| Formula | Space group | System | Method | Remark | Result |
|---|---|---|---|---|---|
| β-SiC | - | beryllium-on-silicon substitution (Be_Si), 3C polytype, charge -1, spin 1/2, about C3v symmetry, nucleus: C with 1 Be at 1.82 Å and 3 Si at 1.85 to 1.86 Å, 3.22 Å from the atom with the most spin, mean of 3 alike | r²SCAN on HSE06 geometries | in a test radical the isotropic part was over 25% off the all-electron value | carbon-13 contact hyperfine coupling 12.3 MHz; axial component b of the carbon-13 hyperfine tensor (A∥ = a + 2b) 4.35 MHz |
| C | Fd-3m | Si on C's site next to interstitial C, charge +1, spin 1/2, about Cs symmetry, nucleus: C with 4 C at 1.51 to 1.55 Å, 2.3 Å from the atom with the most spin, mean of 2 alike | HSE06 | - | carbon-13 contact hyperfine coupling 31.3 MHz; axial component b of the carbon-13 hyperfine tensor (A∥ = a + 2b) 4.52 MHz; Voronoi spin population of the atom 0.034 electrons; local s-channel spin population (PAW-sphere projection) 0.005 electrons; p-projected spin magnetization within the atom's PAW sphere 0.021 electrons |